DFT results

crystal, space group, theory, K0 [GPa]
tetragonal HgZrPd, P4/nmm, DFT-PBEsol, 106